Zn2Ca3P4 (C2/m)
functional: DFT-r2SCAN
elastic stiffness C44: 47.7 GPa
elastic stiffness C55: 41.7 GPa
elastic stiffness C66: 30.2 GPa
elastic stiffness C15: 1.4 GPa
elastic stiffness C25: -1.4 GPa
elastic stiffness C35: 12.4 GPa

EuCu3Fe4O12 (Im-3)
functional: r2SCAN+U
number of electrons in occupied 5d states per Eu atom: 1.1
centre of gravity of the occupied Eu 5d states with respect to the top of the valence band: -3.38 eV
number of electrons in occupied 4f states per Eu atom: 6.2
centre of gravity of the occupied Eu 4f states with respect to the top of the valence band: -1.19 eV
number of electrons in occupied 3d states per Cu atom: 9.1
centre of gravity of the occupied Cu 3d states with respect to the top of the valence band: -3.96 eV

Cu4Mg3Ge2 (P-62m)
functional: DFT-r2SCAN
NN Cu–Ge separation: 2.48 Å
shortest Cu–Cu distance: 2.50 Å
NN Mg–Cu separation: 2.63 Å

Zr4AsN2S (P-6m2)
functional: DFT-r2SCAN
average atomic basin volume of zirconium from Bader analysis: 13.0 Å^3
average atomic basin volume of arsenic from Bader analysis: 23.4 Å^3
average atomic basin volume of nitrogen from Bader analysis: 13.1 Å^3
average atomic basin volume of sulfur from Bader analysis: 21.4 Å^3

ZnCuAgF6 (C2/c)
functional: r2SCAN+U
number of electrons in occupied 4d states per Ag atom: 9.3
centre of gravity of the occupied Ag 4d states with respect to the top of the valence band: -2.10 eV
number of electrons in occupied 3d states per Cu atom: 9.1
centre of gravity of the occupied Cu 3d states with respect to the top of the valence band: -3.05 eV
number of electrons in occupied 3d states per Zn atom: 9.9
centre of gravity of the occupied Zn 3d states with respect to the top of the valence band: -3.51 eV

ordered Hf0.5Zr0.5O2 (P4/nbm)
functional: r2SCAN shifted to the HSE06 gap
absorption threshold for vertical transitions at α = 1 μm⁻¹: 6.20 eV
computed onset–gap separation (E_onset − E_gap): 0.70 eV
absorption threshold for vertical transitions at α = 10 μm⁻¹: 6.34 eV
absorption coefficient at 589 nm from direct transitions: 0.00 per μm
limiting efficiency of a 0.5-micrometre-thick solar cell based on the direct absorption spectrum: 0.0 %

GeBr3Cl (Pmn21)
functional: r2SCAN+rVV10
enthalpy of formation: -0.78 eV/atom

GaIrRhZr (I-4m2)
functional: DFT-r2SCAN
unscreened intraband plasma energy: 5.12 eV
lowest of the three principal unscreened plasma energies: 2.06 eV
lowest plasmon excitation energy: 15.46 eV
percentage of solar radiation absorbed by an opaque slab: 44 %
fraction of daylight transmitted by a 10-nm-thick film: 19 %
bandwidth of hyperbolic dispersion: 1.26 eV

CsAgSiO3 (C2/m)
functional: DFT-r2SCAN
energy separation between the two highest valence bands: 0.71 eV

YCu2In (Pmma)
functional: DFT-r2SCAN
number of electrons in occupied 5p states per In atom: 2.5
normalized first moment of the occupied In 5p projected density of states about EF: -2.64 eV

Zn2Au3Ca2 (C2/m)
functional: DFT-r2SCAN
number of electrons in occupied 5d states per Au atom: 9.8
normalized first moment of the occupied Au 5d projected density of states about EF: -4.80 eV
number of electrons in occupied 3d states per Zn atom: 10
normalized first moment of the occupied Zn 3d projected density of states about EF: -7.59 eV

NpBa2O3N (Immm)
functional: DFT-HSE06
computed lowest direct bandgap: 3.02 eV